Computed values

Ta$_2$Zr$_4$C$_5$ (C2/m, no. 12), $\mathrm{N_{C}}$ (site 2 of 3), 1 in every 15 substituted; HSEsol; density of states within about 0.4 eV of the Fermi energy 0.234 states/eV per atom
bcc Cr; GGA-PBEsol; density of states within about 0.4 eV of the Fermi energy 0.781 states/eV per atom
Hf3PdNiAuAl3 (P3), point defect Pd(Hf)^{0}, periodic cell with 27 atoms; GGA-PBEsol; density of states within about 0.4 eV of the Fermi energy 0.571 states/eV per atom
GdCo9Si2 (I41/amd); rMS-RPBEl; density of states within about 0.4 eV of the Fermi energy 0.987 states/eV per atom; spin polarization near the Fermi level -48.81 %; maximum spin magnetic moment on a single atom 6.743 Bohr magnetons
Sn$_4$TaSe$_{10}$ (P$\bar{3}$m1, no. 164), $\mathrm{As_{Se}}$ (site 2 of 5), 1 in every 30 substituted; optB88-vdW; density of states within about 0.4 eV of the Fermi energy 0.279 states/eV per atom
Fe$_3$Se$_4$ (R$\bar{3}$, no. 148), $\mathrm{Cu_{Fe}}$, 1 in every 12 substituted; GGA-PBEsol; density of states within about 0.4 eV of the Fermi energy 0.711 states/eV per atom; spin polarization near the Fermi level -7.93 %; total magnetic moment per cell 17.15 Bohr magnetons; maximum spin magnetic moment on a single atom 1.807 Bohr magnetons
Al$_5$NiPt$_3$ (P3m1, no. 156), $\mathrm{Fe_{Al}}$ (site 4 of 5), 1 in every 20 substituted; GGA-PBEsol; density of states within about 0.4 eV of the Fermi energy 0.566 states/eV per atom; spin polarization near the Fermi level -3.87 %; total magnetic moment per cell 2.993 Bohr magnetons; maximum spin magnetic moment on a single atom 2.954 Bohr magnetons
AlTa$_5$Si$_2$ (I4/mcm, no. 140); r²SCAN+rVV10; density of states within about 0.4 eV of the Fermi energy 0.257 states/eV per atom
Ti5CuSb2 (C2/c); LDA; density of states within about 0.4 eV of the Fermi energy 1.226 states/eV per atom
VMo5Ge2 (P-4m2), neutral V vacancy, 32-atom cell; HSE; density of states within about 0.4 eV of the Fermi energy 0.416 states/eV per atom
IrMnSi$_2$ (C2/m, no. 12); optB88-vdW; density of states within about 0.4 eV of the Fermi energy 0.306 states/eV per atom
Pt$_4$Rh$_4$Mo (I4/mmm, no. 139); v2-sregTM; density of states within about 0.4 eV of the Fermi energy 0.977 states/eV per atom